## decomposition of surface-bound CH₃CCHC to surface-bound CH₂CCHC and hydrogen adatom on Ir(100)
rev-vdW-DF2 results
C-H bond length in the transition state (breaking bond): 1.53 Å
magnitude of the imaginary frequency at the transition state in the rigid-slab approximation: 832 cm^-1
q_Bader(ads) at the TS: -0.43 e
change in forward activation energy on including zero-point energy: -0.16 eV

## CH3C(CH3)N adsorbed on Al/Cu-terminated θ-CuAl2(101)
RPBE//rev-vdW-DF2 results
remark: the same calculation in rev-vdW-DF2 missed its lab check
E_form (ref. CH₄(g), NH₃(g), H₂(g)): 2.89 eV

## Si₂N₂O, Si PKA, sinoite structure, c < b < a, PKA with 3 N and 1 O nearest neighbours, 200 atoms at 0 K, launch direction [-0.32 1 -0.84] lying 36° from the nearest bond, closest pass 1.0 Å to the O atom 3.6 Å ahead, a single trajectory at a recoil energy of 97.2 eV
r2SCAN molecular dynamics results
final number of nitrogen vacancies (V_N): 1
final number of oxygen vacancies (V_O): 0.00
final number of silicon vacancies (V_Si): 0.00
final N_int + N_off-site + N_antisite: 2
number of replacement atoms (excluding antisites): 2
final PKA displacement: 2.9 Å

## polar orthorhombic (Pca21) Hf0.25Zr0.75O2 with Ti on 3.12% of the cation sites, stress-free, one quasi-random Zr24Hf7TiO64 cell
HSE results
remark: not checked against measurements
a-axis lattice parameter: 5.265 Å
lattice constant b: 5.042 Å
unit-cell parameter c: 5.072 Å

## tetragonal rutile SnO₂, Cu atom occupying a Sn lattice site (CuSn), defect charge -1, spin magnetic moment 2 μ_B
r²SCAN results
off-center displacement of Cu: 0.00 Å

## ordered Ga₀.₅Al₀.₅Sb (P4̄m2), Zr atom occupying an Al lattice site (ZrAl), ordered alloy
r2SCAN+rVV10 results
Q_Bader(Zr), q = +1: 1.57 e
Q_Bader(Zr), q = 0: 1.42 e

## aminated (001) surface of monoclinic HfO₂ with 3.8 bridging NH₂ and 3.8 bridging OH groups per nm², surface Hf atom (bonded to 6 O; 1.7 Å below the adsorbate-free surface's top heavy atom) beside reacted Hf(NMe2)4 (turned into C8H25HfN4 (with H from the slab, on N and O)), coverage = 0.95/nm2
PBEsol ΔSCF on r2SCAN+rVV10 geometries results
remark: its lab check passed, but had no case like this; the surface is metastable, as it has a lower form; its calibration, in a metal, may not carry over; other products may be lower; less sure for a transition metal in a compound
binding energy E_b of the hafnium 4f7/2 level with respect to the vacuum level of the surface without adsorbates (calibrated to one measured line): 19.99 eV

## amorphous In-Ga-Zn-O (In:Ga:Zn = 1:2:1), O atom (bonded to 2 Ga and 1 Zn; 3.36 Å from the defect) at an O vacancy (charge +2; the missing O was bonded to 1 In, 1 Ga and 1 Zn; nearest metals Zn at 2.5 Å, In at 2.8 Å, Ga at 2.9 Å, Ga at 3.2 Å and Zn at 3.3 Å)
HSE06 on r2SCAN geometries results
remark: such values missed their lab check; a learned potential made the glass
electric quadrupole coupling constant C_Q of the O-17 nucleus: 4.72 MHz